Calculated properties

[r2SCAN meta-GGA] cubic Ti₃GeO₈ (space group #215): density = 5.13 g/cm^3, energy above the convex hull of competing phases = 139 meV per atom, cohesive energy (E_coh) = 6.20 eV/atom
[r2SCAN meta-GGA] Zr5Pb3O (space group P63/mcm): density = 9.83 g/cm^3, energy above the convex hull of competing phases = 39 meV per atom, cohesive energy (E_coh) = 5.31 eV/atom, N(EF) = 0.60 per eV per atom
[r2SCAN meta-GGA] tetragonal GdZnAsO (space group #129): density = 7.42 g/cm^3, energy above the convex hull of competing phases = -59 meV per atom, cohesive energy (E_coh) = 4.80 eV/atom
[r2SCAN meta-GGA] cubic ZrAl₃: density = 4.19 g/cm^3, energy above the convex hull of competing phases = 24 meV per atom, cohesive energy (E_coh) = 4.62 eV/atom, N(EF) = 0.42 per eV per atom; vs expt.: ZrAl3 (tetragonal, I4/mmm): density 4.1 g/cm³
[r2SCAN meta-GGA] trigonal TiNb₂O₆ (space group #150): density = 5.42 g/cm^3, energy above the convex hull of competing phases = 49 meV per atom, cohesive energy (E_coh) = 6.77 eV/atom
[r2SCAN+rVV10] NdScBr3 (space group C2/m): density = 4.79 g/cm^3, energy above the convex hull of competing phases = 57 meV per atom
[r2SCAN+rVV10] Cu5S4 (space group I-42m): density = 5.10 g/cm^3, energy above the convex hull of competing phases = 8 meV per atom, cohesive energy (E_coh) = 3.93 eV/atom, N(EF) = 0.63 per eV per atom
[r2SCAN+rVV10] Bi12TiO20 (space group I23): density = 9.17 g/cm^3, energy above the convex hull of competing phases = -6 meV per atom, cohesive energy (E_coh) = 4.35 eV/atom; vs expt.: density 9.1 g/cm³ (sillenite, single crystal, pycnometry)
[r2SCAN+rVV10] Ca4SbBr5 (space group C2/m): density = 3.48 g/cm^3, energy above the convex hull of competing phases = 15 meV per atom, cohesive energy (E_coh) = 3.94 eV/atom
[r2SCAN meta-GGA] triclinic Ti₄SnO₁₀ (space group #2): density = 4.83 g/cm^3, energy above the convex hull of competing phases = 30 meV per atom, cohesive energy (E_coh) = 6.36 eV/atom
[r2SCAN meta-GGA] Nb2Se3 (space group P21/m): density = 6.80 g/cm^3, energy above the convex hull of competing phases = 38 meV per atom, cohesive energy (E_coh) = 5.09 eV/atom, N(EF) = 0.40 per eV per atom; vs expt.: density 7.012 g/cm³ (Mo2S3 type, X-ray density, X-ray diffraction)
[r2SCAN+rVV10] tetragonal Hf₃TiO₈ (space group #121): density = 9.11 g/cm^3, cohesive energy (E_coh) = 7.69 eV/atom
[r2SCAN+rVV10] hexagonal CaSn₂P₂ (space group #194): density = 3.93 g/cm^3, energy above the convex hull of competing phases = 58 meV per atom, cohesive energy (E_coh) = 3.80 eV/atom
[r2SCAN meta-GGA] orthorhombic YRh₃Si₂ (space group #74): density = 7.99 g/cm^3, energy above the convex hull of competing phases = -37 meV per atom, cohesive energy (E_coh) = 6.08 eV/atom, N(EF) = 0.16 per eV per atom
[r2SCAN meta-GGA] tetragonal SrAu₂O₄ (space group #88): density = 9.21 g/cm^3, energy above the convex hull of competing phases = -220 meV per atom, cohesive energy (E_coh) = 4.10 eV/atom
[r2SCAN+rVV10] scheelite-type YAsO₄: density = 5.46 g/cm^3, energy above the convex hull of competing phases = -208 meV per atom, cohesive energy (E_coh) = 5.82 eV/atom; vs expt.: YAsO4 (chernovite, I41/amd): density 4.866 g/cm³ (single crystal, calculated from X-ray cell)
[r2SCAN meta-GGA] O'3-NaNiO₂: density = 4.83 g/cm^3, energy above the convex hull of competing phases = -24 meV per atom, cohesive energy (E_coh) = 4.26 eV/atom; vs expt.: density 4.72 g/cm³ (monoclinic low-temperature form)
[r2SCAN meta-GGA] Ho4BS3 (space group Cmmm): density = 7.81 g/cm^3, energy above the convex hull of competing phases = 10 meV per atom, N(EF) = 0.24 per eV per atom
[r2SCAN meta-GGA] rhombohedral FeZrF₆ (space group #148): density = 3.50 g/cm^3, energy above the convex hull of competing phases = 23 meV per atom, cohesive energy (E_coh) = 5.35 eV/atom
[r2SCAN meta-GGA] tetragonal InAlN₂ (space group #122): density = 5.54 g/cm^3, energy above the convex hull of competing phases = 35 meV per atom, cohesive energy (E_coh) = 4.72 eV/atom
[r2SCAN meta-GGA] tetragonal CuMg₂InSe₄ (space group #82): density = 4.43 g/cm^3, energy above the convex hull of competing phases = 20 meV per atom, cohesive energy (E_coh) = 3.47 eV/atom
[r2SCAN+rVV10] monoclinic Be₂Sn₂AsP₃ (space group #5): density = 4.33 g/cm^3, energy above the convex hull of competing phases = 2 meV per atom, cohesive energy (E_coh) = 3.83 eV/atom
[r2SCAN meta-GGA] orthorhombic Li₆MgIn₂ (space group #58): density = 2.95 g/cm^3, energy above the convex hull of competing phases = 16 meV per atom, cohesive energy (E_coh) = 2.03 eV/atom, N(EF) = 0.35 per eV per atom
[r2SCAN meta-GGA] hexagonal LiPt (space group #187): density = 12.26 g/cm^3, energy above the convex hull of competing phases = -73 meV per atom, N(EF) = 0.286 per eV per atom
[r2SCAN meta-GGA] C40 NbGe₂: density = 8.15 g/cm^3, energy above the convex hull of competing phases = -35 meV per atom, cohesive energy (E_coh) = 5.05 eV/atom, N(EF) = 0.46 per eV per atom; vs expt.: density 8.2 g/cm³ (CrSi2 type, x-ray density)
[r2SCAN+rVV10] tetragonal RbInTe₂ (space group #140): density = 5.27 g/cm^3, energy above the convex hull of competing phases = -83 meV per atom, cohesive energy (E_coh) = 3.02 eV/atom
[r2SCAN+U] CrHf2O6 (space group P-1): density = 8.78 g/cm^3, energy above the convex hull of competing phases = 136 meV per atom
[HSE06+D3] Ag2ICl2 (space group Immm): density = 5.43 g/cm^3, energy above the convex hull of competing phases = 115 meV per atom
[r2SCAN+rVV10] rhombohedral La₄Ti₃O₁₂ (space group #148): density = 6.39 g/cm^3, energy above the convex hull of competing phases = -10 meV per atom, cohesive energy (E_coh) = 7.19 eV/atom
[r2SCAN meta-GGA] rhombohedral Cs₂Ba(TeO₃)₂ (space group #166): density = 4.83 g/cm^3, energy above the convex hull of competing phases = 31 meV per atom, cohesive energy (E_coh) = 4.07 eV/atom
[r2SCAN meta-GGA] trigonal LiMgNi₂Ga₂ (space group #164): density = 6.23 g/cm^3, energy above the convex hull of competing phases = 33 meV per atom, cohesive energy (E_coh) = 3.38 eV/atom, N(EF) = 0.29 per eV per atom
[r2SCAN meta-GGA] trigonal Ba₂IrAu (space group #164): density = 8.82 g/cm^3, energy above the convex hull of competing phases = 72 meV per atom, cohesive energy (E_coh) = 4.14 eV/atom, N(EF) = 0.29 per eV per atom